Calculated properties

r2SCAN+U run on Co(IO3)2 (space group P21, monoclinic) (remark: the magnetic order is undecided) finished: maximum local magnetic moment = 2.62 μ_B, μ_0M_s = 0.26 T, energetic preference for ferromagnetism over the lowest-lying alternative ordering = 0.0 meV per magnetic atom
r2SCAN run on TiW (space group Fd-3m, cubic) finished: maximum local magnetic moment = 0.68 μ_B, μ_0M_s = 0.32 T, absolute DOS spin polarization at EF = 24 %, energetic preference for ferromagnetism over the lowest-lying alternative ordering = 10 meV per magnetic atom
r2SCAN run on LiNiMnO4 (space group Imma, orthorhombic) finished: maximum local magnetic moment = 2.49 μ_B, μ_0M_s = 0.18 T, energetic preference for ferromagnetism over the lowest-lying alternative ordering = -6 meV per magnetic atom
r2SCAN run on Fe4Pt5 (space group I4/mmm, tetragonal) (remark: the magnetic order is undecided) finished: maximum local magnetic moment = 3.34 μ_B, μ_0M_s = 1.36 T, absolute DOS spin polarization at EF = 52 %, energetic preference for ferromagnetism over the lowest-lying alternative ordering = 2 meV per magnetic atom
r2SCAN+U run on MgFeCrO4 (space group Imma, orthorhombic) finished: maximum local magnetic moment = 4.01 μ_B, μ_0M_s = 0.31 T, energetic preference for ferromagnetism over the lowest-lying alternative ordering = -38 meV per magnetic atom
r2SCAN run on Fe2Ge (space group P-62m, hexagonal) finished: maximum local magnetic moment = 2.65 μ_B, μ_0M_s = 1.38 T, absolute DOS spin polarization at EF = 54 %, energetic preference for ferromagnetism over the lowest-lying alternative ordering = 12 meV per magnetic atom
r2SCAN run on pyrophanite (MnTiO3) finished: maximum local magnetic moment = 4.05 μ_B, μ_0M_s = 0.00 T, energetic preference for ferromagnetism over the lowest-lying alternative ordering = -46 meV per magnetic atom; vs measured: ordered moment 4.55 μB (trigonal, for Mn, 4.2 K)
r2SCAN run on VFeAs2 (space group Pmc21, orthorhombic) finished: maximum local magnetic moment = 2.59 μ_B, μ_0M_s = 0.00 T, absolute DOS spin polarization at EF = 0.00 %, energetic preference for ferromagnetism over the lowest-lying alternative ordering = -38 meV per magnetic atom